Within DD-RSH-CAM, Sb on S's site in zinc-blende ZnS in F-43m (remark: this method missed its lab check) is found to have a transition level above valence band (+3/+1) of 0.75 eV, a transition level below conduction band (+3/+1) of 3.35 eV, a transition level above valence band (+1/0) of 1.32 eV, a transition level below conduction band (+1/0) of 2.78 eV, a transition level above valence band (0/-1) of 1.99 eV and a transition level below conduction band (0/-1) of 2.10 eV.
An interstitial Ag atom (Ag_{i}) in corundum (Al2O3) was studied in r²SCAN with HSE06 band edges (remark: a lower state may be missing; the guest may have taken a host atom's site; less sure for a partly filled d or f shell; an unsure finite-size correction; the host's gap may be too narrow), where its transition level above valence band (+3/+2) equals 1.87 eV and its transition level below conduction band (+3/+2) equals 6.24 eV.
Within DD-r²SCAN, Ge on C's site next to O on C's site in C in Fd-3m (in its lowest form at each charge) is found to have a transition level above valence band (+1/0) of 2.29 eV, a pressure coefficient of the transition level's height above the valence band (+1/0) of -3 meV/GPa and a pressure coefficient of the transition level's depth below the conduction band (+1/0) of 9 meV/GPa.
An interstitial Ru atom (Ru_{i}) in o-HfO2 in #29 was studied in HSE06 (remark: a lower state may be missing; less sure for a partly filled d or f shell; a charge may not be stable; the host's gap may be too narrow; this method missed its lab check), where its transition level above valence band (+2/+1) equals 3.65 eV, its transition level below conduction band (+2/+1) equals 2.43 eV, its transition level above valence band (+1/0) equals 3.65 eV and its transition level below conduction band (+1/0) equals 2.43 eV.
An As substitutional on O (As_{O}) in α-quartz SiO2 in #154 (net magnetization 1 μB (q = 0), 0 μB (q = -1)) was studied in r²SCAN (remark: a lower state was found; this method missed its lab check), where its transition level above valence band (0/-1) equals 4.28 eV and its transition level below conduction band (0/-1) equals 2.33 eV.
Pd on Zr's site in ZrO2 in Pca21 was studied in DD-RSH-CAM (remark: less sure for a partly filled d or f shell), where its transition level above valence band (+1/0) equals 1.74 eV, its transition level below conduction band (+1/0) equals 4.73 eV, its transition level above valence band (0/-1) equals 2.40 eV, its transition level below conduction band (0/-1) equals 4.07 eV, its transition level above valence band (-1/-2) equals 2.81 eV and its transition level below conduction band (-1/-2) equals 3.66 eV.
Within HSE06, an Ir substitutional on Zn (Ir_{Zn}) in ZnInGaO4 in #160 (remark: spin-orbit coupling matters here, and is left out; less sure for a partly filled d or f shell; the host's gap may be too narrow) is found to have a transition level above valence band (+3/+2) of 1.37 eV, a transition level below conduction band (+3/+2) of 1.67 eV, a transition level above valence band (+2/+1) of 1.96 eV and a transition level below conduction band (+2/+1) of 1.08 eV.
A Sb substitutional on Zn (Sb_{Zn}) in ZnO was studied in DD-RSH-CAM (remark: a charge may not be stable; the host's gap may be too wide), where its transition level above valence band (+3/+2) equals 2.33 eV, its transition level below conduction band (+3/+2) equals 1.61 eV, its transition level above valence band (+2/+1) equals 2.55 eV and its transition level below conduction band (+2/+1) equals 1.39 eV.
Within DD-PBE0 on r²SCAN geometries, an extra Rh atom in OSG (SiCOH) with a methyl group on every Si (mean over the most stable site of each cell) (remark: not checked against measurements; the glass is a bond-switching model) is found to have a transition level above valence band (0/-1) of 7.07 eV.
N on Se's site beside N on Se's site in the same plane in free-standing monolayer 2H-WSe2 was studied in r²SCAN+rVV10 + spin-orbit coupling (remark: such values missed their lab check), where its transition level above valence band (0/-1) equals 0.63 eV, its transition level below conduction band (0/-1) equals 0.78 eV, its transition level relative to the vacuum level (0/-1) equals -4.46 eV, its transition level above valence band (-1/-2) equals 1.53 eV, its transition level below conduction band (-1/-2) equals -0.12 eV and its transition level relative to the vacuum level (-1/-2) equals -3.55 eV.
The N–H complex (N_{O}–H_{i}) in monoclinic Ga2O3 (charge-state-specific ground-state geometry) was studied in HSE06 (remark: the pair may not be bound; not checked against measurements), where its transition level above valence band (+2/0) equals 1.18 eV, its pressure coefficient of the transition level's height above the valence band (+2/0) equals -9 meV/GPa and its pressure coefficient of the transition level's depth below the conduction band (+2/0) equals 55 meV/GPa.
Within HSE06, P on Se's site in free-standing monolayer MoSSe (Janus 2H) (remark: the carrier is lower when delocalised; such values missed their lab check) is found to have a transition level above valence band (+1/0) of -0.37 eV, a transition level below conduction band (+1/0) of 2.47 eV and a transition level relative to the vacuum level (+1/0) of -6.43 eV.
substitutional Nb on the W site in freestanding 2H-WTe2 monolayer was studied in dielectric-dependent range-separated hybrid r²SCAN (remark: depends on the cell's size; a charge is only barely stable; such values missed their lab check), where its transition level above valence band (+1/0) equals 0.07 eV, its transition level below conduction band (+1/0) equals 1.83 eV and its transition level relative to the vacuum level (+1/0) equals -5.13 eV.
Within HSE06, an Ag substitutional on Si (Ag_{Si}) in zinc-blende GeSi (remark: less sure for a partly filled d or f shell) is found to have a transition level above valence band (+1/0) of 0.24 eV, a transition level below conduction band (+1/0) of 0.85 eV, a transition level above valence band (0/-1) of 0.61 eV and a transition level below conduction band (0/-1) of 0.48 eV.
The Mn–vacancy complex (Mn_{Ga}–V_{Ga}) in GaN (net magnetization 4 μB (q = +1), 5 μB (q = 0)) was studied in DD-r²SCAN (remark: the spin is unsure), where its transition level above valence band (+1/0) equals 1.11 eV and its transition level below conduction band (+1/0) equals 2.58 eV.
Within r²SCAN+rVV10 + spin-orbit coupling, substitutional Ge on the W site in freestanding 2H-WS2 monolayer (remark: such values missed their lab check) is found to have a transition level above valence band (+1/0) of -0.13 eV, a transition level below conduction band (+1/0) of 1.84 eV, a transition level relative to the vacuum level (+1/0) of -5.85 eV, a transition level above valence band (0/-1) of 0.80 eV, a transition level below conduction band (0/-1) of 0.91 eV and a transition level relative to the vacuum level (0/-1) of -4.92 eV.
substitutional Fe on the Mo site in freestanding 2H-MoTe2 monolayer was studied in r²SCAN+rVV10 (remark: such values missed their lab check), where its transition level above valence band (0/-1) equals 0.83 eV, its transition level below conduction band (0/-1) equals 0.34 eV, its transition level relative to the vacuum level (0/-1) equals -4.24 eV, its transition level above valence band (-1/-2) equals 1.76 eV, its transition level below conduction band (-1/-2) equals -0.58 eV and its transition level relative to the vacuum level (-1/-2) equals -3.32 eV.
A nitrogen–silicon divacancy (V_{N}–V_{Si}) in beta-Si3N4 in #176 (N site type: 3 × Si at mean 1.73 Å, spin polarization 0 μB at q = -1 and 1 μB at q = -2, metastable minimum used for q = -1) was studied in HISS (remark: one charge is never the lowest (negative U); this method missed its lab check), where its transition level above valence band (-1/-2) equals 2.24 eV and its transition level below conduction band (-1/-2) equals 4.39 eV.
Within r²SCAN+rVV10 + spin-orbit coupling, Cl on As's site in free-standing monolayer arsenene (buckled honeycomb) (remark: the same atoms are lower as another defect; such values missed their lab check) is found to have a transition level above valence band (0/-1) of 1.48 eV, a transition level below conduction band (0/-1) of 0.31 eV and a transition level relative to the vacuum level (0/-1) of -4.06 eV.
Nb_Zr in free-standing monolayer β-ZrNCl was studied in dielectric-dependent range-separated hybrid r²SCAN (remark: a shallow level, mostly set by the cell's size; depends on the cell's size; such values missed their lab check), where its transition level above valence band (+1/0) equals 3.03 eV, its transition level below conduction band (+1/0) equals 0.85 eV and its transition level relative to the vacuum level (+1/0) equals -4.94 eV.
Within HSE06, interstitial Si in diamond-cubic Ge in Fd-3m (remark: an unsure finite-size correction; a charge may not be stable; a lower state may be missing; spin-orbit coupling matters here, and is left out; this method missed its lab check) is found to have a transition level above valence band (+2/0) of 0.28 eV and a transition level below conduction band (+2/0) of 0.48 eV.
Within r²SCAN, N_O in amorphous In-Zn oxide (In:Zn = 1:2) (O site originally coordinated by three Zn at 1.92, 1.99 and 2.06 Å and one In at 2.28 Å) (remark: a learned potential made the glass; not checked against measurements, and a related check on crystals missed; one site in one model) is found to have a transition level above valence band (+1/-1) of 0.89 eV.
In on Bi's site in free-standing monolayer BiOCl was studied in r²SCAN+rVV10 + spin-orbit coupling (remark: one charge is never the lowest in HSE06 (negative U); such values missed their lab check), where its transition level above valence band (0/-1) equals 3.04 eV, its transition level below conduction band (0/-1) equals -0.19 eV, its transition level relative to the vacuum level (0/-1) equals -4.70 eV, its transition level above valence band (-1/-2) equals 2.84 eV, its transition level below conduction band (-1/-2) equals 0.01 eV and its transition level relative to the vacuum level (-1/-2) equals -4.90 eV.
Within DD-RSH-CAM, B on P's site in In4AsP3 in P-43m (an ordered alloy) is found to have a transition level above valence band (-1/-2) of 0.60 eV and a transition level below conduction band (-1/-2) of 0.58 eV.